1. orthorhombic Na₃AlP₂ (Ibam): r²SCAN r²SCAN energy gap without spin-orbit interaction 1.87 eV
2. monoclinic RbCrP₂Se₆S (C2): r²SCAN+rVV10 distance between the nearest phosphorus and sulfur atoms 2.15 Å, distance between the nearest phosphorus and selenium atoms 2.18 Å, distance between the nearest chromium and selenium atoms 2.52 Å, distance between the nearest rubidium and sulfur atoms 3.43 Å
3. orthorhombic NiCuAu (Cmcm): r²SCAN distance between the nearest nickel and copper atoms 2.54 Å, distance between the nearest nickel and gold atoms 2.60 Å
4. CaHfSb2 (R3m): r²SCAN+rVV10 magnitude of e²qQ/h at the Hf site 636 MHz, position of the highest-frequency peak in the hafnium NQR spectrum 136 MHz
5. cubic Ti₄Ir₇Ge₆ (Im-3m): r²SCAN shear modulus 96.0 GPa, Young's modulus 252 GPa, Poisson ratio (ν) 0.31, ρ_calc 12.7 g/cc, bulk modulus of elasticity 220 GPa, elastic anisotropy index Aᵁ 0.02
6. Ca2Pt3Cu (R-3m): r²SCAN enthalpy of formation -0.9 eV/atom
7. Bi2CuIrO8 (Cmmm): r²SCAN+U magnitude of e²qQ/h at the Cu site 91.5 MHz, position of the highest-frequency peak in the copper NQR spectrum 48.0 MHz
8. trigonal ScMgIr₂Ga₂ (P-3m1): r²SCAN DOS at E_F with SOC 0.23 per eV per atom